Simulation summary

Within r²SCAN, Ta2Mo [#139] is found to have a formation energy per atom of -0.16 eV per atom.
Within r²SCAN, Ti4V3 [#11] is found to have a calculated VBM–CBM gap of 0.00 eV.
Within the study of adsorption in HSE06+D4 (starting from r2SCAN's structures), the CuIn2AsTe2 (001) surface [#119] (remark: at this coverage) is found to have a ΔE_H* (HSE06+D4) of 1.40 eV.
the ordered TiGe0.125Si0.875 (1-11) surface [#2] was studied in the study of adsorption in HSE06+D4 (starting from r2SCAN's structures), where its ΔE_H* (HSE06+D4) equals -0.35 eV.
the antiperovskite Ti3TlN (100) surface was studied in r²SCAN (remark: on the Ti2N side of (100), nearest to Ti), where its kinetic barrier to dissociation of surface-bound H2O with the r2SCAN meta-GGA equals 0.26 eV and its ETS for H2O dissociation in r2SCAN equals -0.463 eV.
Within rev-vdW-DF2, Ga7BSe20 [#8] is found to have a net magnetic moment μ of 0.00 μ_B/atom.
tapiolite-(Mn) (manganese tantalate) was studied in r2SCAN+U+rVV10, where its formation energy per atom equals -2.97 eV per atom.
CrGe2 [P6222] (no spin) was studied in r²SCAN, where its formation energy per atom equals 0.25 eV per atom.
Within vdW-DF-cx, Sb3AsS6 [#26] is found to have a net magnetic moment μ of 0.00 μ_B/atom.
An interstitial S atom in In2AlSb3 [#119] was studied in the study of a defect (r2SCAN+rVV10, against HSE06's band edges), where its E_form (mid-gap Fermi level, growth conditions favoring the defect) equals 2.06 eV and its interstitial E_f at EF = Eg/2 (elemental chemical potential) equals 0.28 eV.
Within the study of adsorption in HSE06 (starting from r2SCAN's structures), the CaCu5-type LaCu5 (0001) surface is found to have an Ead of H using HSE06 of -0.744 eV.
Within a hydrogen-like model (on r2SCAN+rVV10's band mass), P on the Si site in Sr3SiO [#62] (remark: a hydrogen-like estimate) is found to have a HSE06 donor charge transition level below the conduction band minimum of 0.00 eV and an ionisation energy of the defect's deepest level with respect to the nearer band edge (HSE06) of 0.00 eV.
SiTe [Pnma] was studied in r2SCAN+D4, where its sliding energy barrier equals 6.68 meV Å⁻² and its interlayer slip barrier (harder-to-shear interface if there are two) equals 6.68 meV Å⁻².
Within HSE06+D3, Bi2SiS4 [#166] is found to have a calculated smallest direct gap of 0.87 eV, a calculated band-gap energy (incl. SOC) of 0.31 eV, a D_calc of 6.07 g cm⁻³ and an energy above the lowest-energy combination of other phases of 298 meV per atom.
A neutral O vacancy in Ca2FeIrO6 double perovskite (oxygen chemical potential at its upper limit) was studied in r²SCAN, where its defect formation energy equals 3.16 eV.
the AgIn (001) surface [#62] was studied in RPBE, where its surface energy equals 0.37 J/m^2.